First-principles data

formula  symmetry  theory  net magnetic moment [μB/atom]
CrHf6In2  P-62m, No. 189  r2SCAN meta-GGA  0.00
EuO6SbTi  P312, No. 149  r2SCAN meta-GGA  0.67
RbPuI4  C2/m  r2SCAN+rVV10  0.83
C38H24Co2N6O10  P-1, No. 2  r2SCAN+rVV10  0.04
Cr2IrN  R3m, No. 160  r2SCAN meta-GGA  0.00
O24P6Sb2Ti3V  R3, No. 146  r2SCAN+U  0.03
AgAl3Sc2  Fmmm, No. 69  r2SCAN meta-GGA  0.05
Ce3FeSe8Tl3  R-3m, No. 166  r2SCAN+rVV10  0.00
CrNbS4  P2/m, No. 10  r2SCAN+rVV10  0.00
Cr2MgPt9  P4/mmm, No. 123  r2SCAN meta-GGA  0.00
Br6Cl2MnSn3  C2/m, No. 12  r2SCAN+U+rVV10  0.00
Ag2CuF6H  Pmn21, No. 31  r2SCAN+U  0.00
Ag2PbPuBr8  P-1  r2SCAN+rVV10  0.33
Br8CsHgPb2  P-1, No. 2  r2SCAN+rVV10  0.01
Cl2Cr  Pnnm, No. 58  r2SCAN+U  0.00
CoSi2Zr6  P-62m, No. 189  r2SCAN meta-GGA  0.00